Simulation summary

- 2H-WS2 (P63/mmc), C on S's site, net spin 0 μB at charge 0 and 1 μB at charge -1: r2SCAN (remark: such energies were too low in their lab check) Eem^vert (e⁻ capture, initial q = 0) 0.68 eV, vertical photoionization energy for electron emission from charge state -1 0.80 eV, vertical optical emission energy, defect to valence band, charge -1 before capture 0.28 eV, vertical valence-band-to-defect transition energy, initial charge 0 0.41 eV
- amorphous Ga-Zn oxide (Ga:Zn = 1:5), O atom (bonded to 1 Ga and 3 Zn; 3.74 Å from the defect) at interstitial H (charge -1; as a hydroxyl; nearest metals Zn at 2.4 Å, Zn at 2.5 Å, Zn at 2.5 Å, Zn at 2.6 Å and Ga at 2.8 Å): LAK on r²SCAN geometries (remark: such values missed their lab check; a learned potential made the glass; metals trap two of the electrons, and in HSE06 such forms are almost never as stable as charge +1; includes a lasting rearrangement of the glass) ¹⁷O QCC (C_Q) -1.79 MHz
- AlF2I_ads → AlF2_ads + I_ads on aluminum-terminated Ni2Al3(10-11): rev-vdW-DF2 (remark: this method puts whole depositions too far uphill) ΔEr (each adsorbed species calculated separately) 0.03 eV
- amorphous In2O3, In atom (bonded to 5 O; to 6 O without the defect; 2.77 Å from the defect) at interstitial H (charge -1; as a hydroxyl; nearest metals In at 2.6 Å, In at 2.7 Å, In at 2.7 Å, In at 2.8 Å and In at 2.9 Å): r2SCAN (remark: such values missed their lab check, which had only other elements; a learned potential made the glass; it may ionize in a larger cell; metals trap two of the electrons, and in HSE06 such forms are almost never as stable as charge +1; includes a lasting rearrangement of the glass) QCC C_Q for In-115 -159 MHz, EFG asymmetry parameter η 0.88
- one O atom on free-standing monolayer h-BN with a 21.8° tilt boundary of pentagons and heptagons, with B-B bonds, the relaxed defect's two sides differ, and one is called the upper: r²SCAN+rVV10 (remark: bonds of the sheet break open; only between two bound sites, not for getting free; leaving the opening costs more) zero-point correction to the barrier to pass through the sheet from where it lands (from above) 0.00 eV
- short-circuited metal-ferroelectric-metal capacitor of P4mm PbTiO3(001) with RuO2-terminated SrRuO3(001) as the metal, 17 cation monolayers, PbO terminal planes, cubic perovskite SrRuO3 electrodes strained in-plane to the film, atomically sharp single-domain model, top-interface terminal cations all replaced by Ca: PBEsol with a finer k-mesh on r²SCAN+rVV10 geometries (remark: not checked against measurements) excess energy of the P↑ state over the P↓ state -0.09 J m-2
- amorphous indium gallium oxide with an atomic In:Ga ratio of 1:1, O atom (bonded to 3 In at 2.03 to 2.10 Å), pristine structure from quench run 5: r2SCAN (remark: such values missed their lab check; a learned potential made the glass) ¹⁷O QCC (C_Q) 4.38 MHz, EFG asymmetry parameter η 0.85
- bare amorphous Al2O3, C atom (bonded to 2 H, C and S) of intact adsorbed EtSH, coverage 0.90 per nm²: r²SCAN on r²SCAN+rVV10 geometries (remark: one small patch, and a learned potential made the glass; at best metastable, as a reacted form is lower) C Bader charge (ground state) -0.10 e, Q_Bader of C (final state, incl. core-hole charge) -1.09 e, number of electrons gained by the adsorbate on core-hole formation from Bader analysis, which overestimates the charge transfer 0.13
- gaseous AlMe2(SiCl3), name: dimethyl(trichlorosilyl)aluminium: G0W0@ωB97X-D3(BJ)//ωB97X-D3(BJ) ionisation energy of occupied level 1, counted from the highest, degenerate levels grouped 9.8 eV
- Si-Cl bond cleavage in Si(SiH3)3-Cl (cluster model of halogen-etched Si) by aqueous HF2⁻, 1 M etchant, 3 more waters treated explicitly, associative channel: B3LYP-D4/C-PCM (remark: this method missed its lab check) Gibbs free energy at 25 °C of the upper point relative to the lower point (points taken from the ωB97M-V barrier) 36.5 kJ/mol
- Ge dangling bond back-bonded to three Ge atoms near the HfO2/Ge(001) interface, 0.6 Å into the Ge from interface 1, the upper (001) face of Ge against HfO2, total charge +1, reaction: Ge-H → bare Ge + H in a nearby bond: r2SCAN (remark: one path at one site in one model; a route with other bond changes is lower; an end point may not be fully relaxed; more than one step, with one saddle converged; not checked against measurements) ETS relative to neutral passivated site + hole at Ge VBM 2.15 eV
- ZB InP, Pd-on-In substitution, spin-polarized, total moment 3 μB at charge state 0 and 2 μB at charge state -1: r²SCAN + one-dimensional multiphonon theory with HSE06 coupling (remark: the spin is unsure; from an extrapolated curve; other routes probably dominate; such values missed their lab check badly, and real capture can be far faster) electron-capture cross section of the 0 charge state at 300 K, direct multiphonon process 7.8e-20 cm², σp(T = 300 K) for direct multiphonon capture of a hole at a defect of charge -1 2.1e-17 cm²
- reaction Si2Cl6* → 2 SiCl3* on Si-terminated PtSi(011) (axes b < a < c) precovered with 15.8 Si per nm², surface cell area 1.58 nm²: harmonic transition-state theory on r²SCAN+rVV10//rev-vdW-DF2 (remark: the same calculation in rev-vdW-DF2 missed its lab check on clean surfaces' barriers; the search may have missed a lower arrangement of the layer; DFT didn't follow the whole path; may be too fast, as any rise to the separated fragments isn't counted) log10 of the rate constant of the forward reaction in s⁻¹ at 200 °C 3.4, log10 of the rate constant of the forward reaction in s⁻¹ at 300 °C 5.0, log10 of the rate constant of the forward reaction in s⁻¹ at 400 °C 6.1, log10 of the reactive sticking probability at 300 °C -7.1
- PtAl2 (Fm-3m), Ti on Al's site, rich limits set by the pure elements or spontaneous vacancies, ignoring other compounds: RPBE on r²SCAN geometries (remark: not checked against measurements) defect formation energy of dissolved Ti, Pt-rich chemical potentials, bulk Ti reference -0.86 eV, defect formation energy of dissolved Ti, Al-rich chemical potentials, bulk Ti reference 0.46 eV
- Ti2AlN (P63/mmc), Os migration by the interstitial mechanism: r2SCAN Bader charge on Os at the saddle point -3.97 e, transition-state osmium magnetic moment 0 Bohr magnetons, transition-state relaxation volume 14.8 Å³, d_min(Os-Al) at the TS 2.28 angstrom, d_min(Os-Ti) at the TS 2.53 angstrom
- RuAl/Hf0.5Zr0.5O2/RuAl capacitor (polar Pca2_1 (001) film, (110) electrodes, short-circuited), 8 cation planes thick, ordered alloy, CsCl-type RuAl strained to fit the film, abrupt single-domain model, polarization counted from cubic fluorite, with 1 O removed for each outermost cation at its top interface, polarized toward the top interface: r²SCAN+rVV10 (remark: not checked against measurements) shift in the top-electrode electron injection barrier, referenced to the stoichiometric interface -1.33 eV
- 4H-SiC (P63mc), B on C's site next to Si on C's site, 4H polytype, charge +1, on the C site with 4 Si at 1.89 Å: r2SCAN (remark: such values missed their lab check) initial-state C 1s BE shift vs. pristine bulk (one atom, 2.7 Å from defect center) 0.18 eV, initial-state C 1s BE shift vs. pristine bulk (one atom, 2.8 Å from defect center) 0.23 eV, C 1s core-electron binding energy shift ΔCEBE referenced to defect-free bulk (initial-state model, mean of 2 atoms at a distance of 2.9 Å from the defect centre) 0.58 eV, C 1s core-electron binding energy shift ΔCEBE referenced to defect-free bulk (initial-state model, mean of 2 atoms at a distance of 3.5 Å from the defect centre) 0.29 eV, C 1s core-electron binding energy shift ΔCEBE referenced to defect-free bulk (initial-state model, mean of 2 atoms at a distance of 4.0 Å from the defect centre) 0.23 eV, initial-state C 1s BE shift vs. pristine bulk (one atom, 4.2 Å from defect center) 0.46 eV
- NiSi2(111)/TiN(111) coincidence interface with Si and N terminations respectively, B on a Si site, 1 solute per 0.88 nm², 7:12 surface unit cell match, twist angle 10.9°, TiN strain -2.8% and -2.8%: RPBE (remark: not checked against measurements; an idealized interface, with no sites tried inside the TiN; the solute relaxes over 1 Å off that site) minimum segregation energy over all sites, relative to a substitutional site in bulk NiSi2 (negative if bound) -1.20 eV
- first intermediate in the aqueous cleavage of the Si-Ge bond of Si(GeH3)2(OH)-GeH3 (a cluster model of SiGe) by OH⁻ with N(CH3)4⁺, 3 further explicit waters, etchant at 1 mol/L, its parts already together, associative path; at this point: adduct: B3LYP-D4/C-PCM r(Si–Ge_leaving) 2.415 angstrom
- amorphous gallium zinc oxide with an atomic Ga:Zn ratio of 1:2, H atom (of a hydroxyl; nearest O at 0.974 and 1.77 Å; its O has Zn at 1.94 Å (which has 4 O), Zn at 2.11 Å (4 O)) at interstitial H (charge -1; as a hydroxyl; nearest metals Zn at 2.4 Å, Ga at 2.6 Å, Zn at 2.6 Å, Ga at 2.6 Å and Zn at 3.0 Å): LAK on r²SCAN geometries (remark: such values missed their lab check, which had only other elements; a learned potential made the glass; metals trap two of the electrons, and in HSE06 such forms are almost never as stable as charge +1) electric quadrupole coupling constant C_Q of the ²H nucleus 0.259 MHz, EFG asymmetry parameter η 0.05
- RuSi (No. 221), Ir-on-Si substitution: optB86b-vdW on r²SCAN geometries (remark: not checked against measurements) solution energy of Ir relative to bulk Ir and bulk Si 2.84 eV
- monoclinic HfO2, Mg in an interstitial position, charge state +2: PBEsol separation between magnesium and its 4th closest neighboring oxygen atom 2.02 angstrom, bond-stretching force constant k between Mg and its 4th closest O atom 3.7 eV/Å², separation between magnesium and its 5th closest neighboring oxygen atom 2.10 angstrom, bond-stretching force constant k between Mg and its 5th closest O atom 1.7 eV/Å², nearest-neighbor Mg–Hf distance 2.51 angstrom, bond-stretching force constant k between Mg and its nearest Hf neighbor 10.0 eV/Å²
- amorphous Ni2Si, melt-quenched, begun with parallel moments: r²SCAN on PBEsol geometries (remark: this functional tends to overestimate metals' moments; a learned potential made the glass) average absolute local moment 0.00 Bohr magnetons, maximum absolute atomic magnetic moment 0.00 Bohr magnetons
- initially bare Si(111), with adatoms and rest atoms (2×2), after adsorbing 5.2 I per nm², removal of one surface atom as SiI4(g), 1.53 nm² cell: r²SCAN+rVV10 (remark: not checked against measurements; a rebuilt layer, which a real surface needn't reach; an upper bound) E_removal (easiest site found, any ligands from the surface) 6.69 eV
- perovskite BaZrO3 supercell of 8 formula units with 1 Zr replaced by Al and another 1 by Nb, lowest arrangement found, stress-free, space group Pm-3m, pseudocubic axes a ≤ b ≤ c, single domain at 0 K and fixed strain: PBEsol (remark: the same calculation in r2SCAN+rVV10 missed its lab check; its symmetry isn't settled) mean static relative permittivity 92.1, static k-value in the a direction 92.1, static εr along b 92.1, total (ionic + electronic) dielectric constant in the c direction 92.1
- Pd adatom on Cu(110): PBEsol (remark: the same calculation in r2SCAN+rVV10 missed its lab check on metal adatoms) adsorption energy relative to the free atom (negative = bound) -4.322 eV
- α-cristobalite SiO2(101) surface with 2.4 OSi(CH3)3 and 2.4 OH groups per nm², C atom (in C2H2; bonded to H and C, and to C of the surface) of reacted C2H2 (turned into C3H5 (with CH3 from the slab, on Si)), θ = 0.61 nm⁻²: PBEsol ΔSCF on r²SCAN+rVV10 geometries (remark: not checked against measurements; one of several forms of this termination; other products may be lower) ΔEB(C 1s) relative to gas-phase C2H2 (C bonded to H and C) -2.19 eV
- I-covered Ge(100) at 6.3 I atoms/nm², starting from the clean p(2×2) buckled-dimer surface, reaction 1/2 I2(g) → I(surface), 1.28 nm² surface cell: RPBE//r²SCAN+rVV10 (remark: r2SCAN+rVV10 missed its lab check on metals) integral reaction energy at this coverage, averaged from zero coverage -0.96 eV, average ΔE of reaction over the coverage range from 4.7 per nm² to the present coverage -0.63 eV
- 2H-AlN, complex of a Si-on-Al substitution and the Al vacancy, total magnetization (μB): 1 for q = -1, 0 for q = -2, metastable minimum for q = -1: DD-r²SCAN (−/2−) charge transition level above the VBM 2.98 eV, (−/2−) charge transition level below the CBM 3.67 eV
- a-In–Ga–Zn–O with cation ratio In:Ga:Zn = 1:3:6, Zn atom (with a share of the trapped electrons; neighbours O at 1.97, 2.08 and 2.19 Å; nearest metal Ga at 2.56 Å; 1.3 Å from the defect) at an O vacancy (charge 0; the missing O was bonded to 1 Ga and 2 Zn; nearest metals Zn at 1.3 Å, Ga at 1.6 Å, Ga at 2.8 Å, Zn at 2.9 Å and Zn at 3.4 Å): r²SCAN ΔSCF (remark: not checked against measurements; a learned potential made the glass) core-electron binding energy shift ΔCEBE of Zn 2p from the Zn mean in the defect-free film 0.05 eV
- balanced reaction WCl6(g) + 6 Zn(C2H5)2(g) ⟶ W(s) + 3 H2(g) + 6 C2H4(g) + 6 Zn(C2H5)Cl(g): optB88-vdW//rev-vdW-DF2 (remark: this method missed its lab check, putting depositions too far uphill) ZPE-uncorrected reaction energy (electronic energies only) 0.50 eV, Gibbs free energy of reaction at 200 °C and 1 bar partial pressure of each gas -5.76 eV, Gibbs free energy of reaction at 300 °C and 1 bar partial pressure of each gas -6.88 eV, Gibbs free energy of reaction at 400 °C and 1 bar partial pressure of each gas -7.99 eV
- Mn substituting for Cu at the coincidence interface of Al-terminated θ-CuAl2(001) with Ti(0001), one impurity atom per 1.08 nm², near-coincidence match of 3:15 surface cells, in-plane rotation 15°, misfit accommodated by straining the titanium 0.1% and -3.6%: RPBE (remark: the same calculation in r2SCAN missed its lab check; an idealized interface, with no sites tried inside the Ti; the partner has distorted; the interface was relaxed in a higher electronic state; the conductor would break within itself first; the fracture surfaces are metastable) free-surface minus interface segregation energy per solute atom (Rice-Wang, negative = embrittling), with the solute on the CuAl2 fracture surface -0.05 eV